{"compound": "HfVO4", "space_group": "P21", "system": "(001) surface, 9.9 Å film", "method": "vdW-DF-cx", "magnetic moment [μB per atom]": 0.17}
{"compound": "platinum palladium silicide (PtPdSi2)", "space_group": "Pmn21", "system": "(100) slab, thickness t = 7.2 Å", "method": "GGA-PBE", "mean NN distance [angstrom]": 2.395, "geometric slab thickness excluding atomic radii [angstrom]": 5.312, "shortest nearest-neighbor distance [angstrom]": 2.359}
{"compound": "trirutile magnesium tantalate", "system": "(001) slab, thickness t = 18.5 Å", "method": "GGA-PBE", "electron affinity [eV]": 4.73}
{"compound": "Nb2SC MAX phase", "space_group": "P63/mmc", "system": "neutral C-on-S antisite, 32-atom cell, from the pure elements", "method": "SevenNet-0 (machine-learned potential)", "formation enthalpy [eV]": 1.38}
{"compound": "B2 AlIr", "system": "Zn atom occupying an Al lattice site, 1 in every 16 substituted", "method": "GGA-PBEsol", "substitution energy E_sub [eV]": 0.89}
{"compound": "intermetallic RhPt", "space_group": "R-3m", "system": "(11-20) slab, thickness t = 6.9 Å", "method": "GGA-PBE", "specific surface energy [J/m^2]": 2.08}
{"compound": "alpha′-FeCo", "system": "(110) slab, thickness t = 5.9 Å", "method": "LDA", "vacuum work function [eV]": 4.98}
{"compound": "Sn4Ta2S10TeSe", "system": "two-dimensional (2D) nanosheet", "method": "GGA-PBEsol", "density of electronic states g(E) within roughly 0.4 eV on either side of the Fermi level [states/eV per atom]": 0.219, "mixing enthalpy ΔH_mix with respect to TaSn2S5Se and TaSn2S5Te in the same 2D structure [meV per atom]": 0.384}
{"compound": "GaAl3As2Sb2", "space_group": "P3m1", "method": "GGA-PBEsol", "enthalpy of mixing ΔH_mix from the P3m1 end members Ga2AsSb and Al2AsSb [meV per atom]": 3.240}
{"compound": "Ga4Se3S", "space_group": "P3m1", "system": "neutral Ga-on-S antisite, 32-atom cell, from the pure elements", "method": "r2SCAN+rVV10", "remark": "doubtful: it includes the strain energy of another functional's geometry", "formation enthalpy [eV]": 3.40}
{"compound": "ordered InSe0.5S0.5", "space_group": "P3m1", "system": "two-dimensional (2D) nanosheet, thickness 1 layer", "method": "PBE+D3(BJ)", "energy of cleavage [J/m^2]": 0.30}
{"compound": "wurtzite cuprous iodide", "space_group": "P63mc", "system": "(10-10) slab, thickness t = 14.5 Å", "method": "rev-vdW-DF2", "electron affinity [eV]": 3.38, "expt.": "CuI (F-43m): electron affinity 3 eV"}